DFT results

Formula  Symmetry  System  Theory  Strain energy [meV per atom]  Average in-plane normal stress (+ tensile, − compressive) [GPa]
brucite (MgH₂O₂)  -  +2% equibiaxial strain in (0001)  r²SCAN+rVV10  3.697  4.221
L12 MgAg3  Pm-3m  -1.6% biaxial strain in the (001) plane  EAM (force field)  1.639  -0.990